Computed values

* trigonal Th2N2H (P-3m1): DFT-r2SCAN volume 17.4 Å³ per atom
* triclinic lithium aluminum oxide (Li12Al13O26) (P-1), (2-10) surface plane: DFT-r2SCAN surface energy 1.67 J/m²
* Ba6Ti3Te2O18 (Cm), (010) surface: DFT-r2SCAN surface energy 0.98 J/m²
* NiHg3 (P-3m1), (10-10) surface, slab: large: RPBE (remark: relaxed again to a volume 13% larger than its try's) adsorption energy of H by RPBE 0.24 eV
* Rb4Sr4BiV3O16 (P1): DFT-r2SCAN net magnetic moment 0.00 μB per atom
* monoclinic NaCaLa3Pt5As5 (Cc), neutral La vacancy defect (Vac_La): DFT-r2SCAN change of the net moment by a vacancy 0.00 μB
* Sc2BeB2C (P-6m2), (10-13) surface: DFT-r2SCAN surface energy 2.32 J/m²
* Bi2SeS2 (R-3m): DFT-HSE06 calculated band gap 1.35 eV
* tetragonal barium iridium tin germanide (BaIrSn2Ge) (I4mm): DFT-r2SCAN volume 24.9 Å³ per atom
* monoclinic calcium bismuth sulfide (Ca6Bi2S9) (C2/c): DFT-r2SCAN formation energy -1.83 eV per atom
* hexagonal barium oxide (BaO) (P63/mmc): the study of doping limits (r2SCAN+rVV10, against HSE06's band edges) p-type doping limit above the valence-band top -0.16 eV, n-type doping limit below the conduction-band bottom -0.36 eV
* MgCd3Se4 (P-43m), interstitial H: the study of a defect (r2SCAN+rVV10, against HSE06's band edges) defect's formation energy in mid-gap, under the growth that favours it 1.58 eV
* triclinic Cs8Fe8SnSi15O48 (P1), gap: HSE06, wavelength: 589, thickness: 500: an independent-particle absorption spectrum (r2SCAN+U, shifted to HSE06's gap) calculated height of the onset of absorption above the band gap 0.01 eV, refractive index at 589 nm 1.64, birefringence at 589 nm 0.005
* T′-La2CuO4 (I4/mmm): DFT-r2SCAN density 6.69 g/cm³, energy above competing phases -7 meV/atom, cohesive energy 6.18 eV/atom [experiment: La2CuO4 (Cmce): density = 7.03 g/cm³ (single crystal, annealed in N2)]
* rhombohedral silver chromium fluoride (Ag3CrF6) (R-3): DFT-r2SCAN energy above competing phases 7 meV/atom
* CaSnSe2 (Cmcm): optB86b-vdW calculated band gap 0.33 eV
* Ta8SeS (C2/m): DFT-r2SCAN mean surface energy of the equilibrium shape 0.34 J/m², share of the equilibrium shape on its main form of face 89 %, flatness of the equilibrium shape 13.93, elongation of the equilibrium shape 1.08, sphericity of the equilibrium shape 0.36
* tetragonal actinium aluminum telluride (AcAl3Te6) (P4/ncc), Br substituting for Te (Br_Te): the study of a defect in HSE06 (with r2SCAN+rVV10's lattice and size correction) Br's donor level below the conduction-band bottom, by HSE06 0.08 eV, defect's acceptor level by HSE06, above the valence-band top 2.00 eV, defect's deepest level by HSE06, from the nearer band edge 0.08 eV
* orthorhombic hafnium silicide (Hf18Si19) (Pmmn): DFT-r2SCAN net magnetic moment 0.00 μB per atom
* CdZnSn2N4 (I-4): DFT-HSE06 calculated least direct gap 0.90 eV, calculated band gap with spin-orbit coupling 0.90 eV
* Ti2AlC MAX phase (P63/mmc), neutral Al vacancy defect (Vac_Al): DFT-r2SCAN change of the net moment by a vacancy 0.00 μB
* rhombohedral SrLaWReN6 (R3), neutral N vacancy defect (Vac_N): DFT-r2SCAN change of the net moment by a vacancy 0.00 μB
* hexagonal intermetallic RhGaAl2 (P63/mmc), (11-20) surface plane: DFT-r2SCAN work function 4.62 eV
* trigonal calcium magnesium fluoride (CaMg2F6) (P-31m): DFT-HSE06 calculated least direct gap 9.64 eV
* orthorhombic potassium platinum sulfide (K2Pt3S4) (Fmmm): DFT-r2SCAN density 6.09 g/cm³, energy above competing phases 36 meV/atom, cohesive energy 4.23 eV/atom
* tetragonal intermetallic HfNi12In2Ga13 (I-4m2), (112) surface plane: RPBE (remark: relaxed again to a volume 8% larger than its try's) adsorption energy of C by RPBE 2.50 eV
* monoclinic potassium iridium oxide (K6Ir2O9) (Cm): DFT-r2SCAN largest atomic moment 0.65 μB, magnetisation 0.00 T, lead of parallel spins over the best other order -7 meV per magnetic atom
* cubic Ba3B2N4 (Pm-3m), (211) surface plane: DFT-r2SCAN work function 3.81 eV
* Ag2HfTeO6 (P-31c), (0001) surface: the study of adsorption in HSE06 (starting from r2SCAN's structures) adsorption energy of H2O by HSE06 -0.46 eV, adsorption energy of NH3 by HSE06 -0.62 eV, adsorption energy of H2O less that of NH3 by HSE06 0.16 eV
* Zr2Si3Se (Cmcm), (010) surface: DFT-r2SCAN surface energy 0.21 J/m²
* monoclinic RbAgZrTeS2 (P21/m), (11-1) surface plane: DFT-r2SCAN surface energy 0.31 J/m²
* InBrF2 (Imma): r2SCAN+rVV10 density 5.40 g/cm³, energy above competing phases 108 meV/atom, cohesive energy 3.57 eV/atom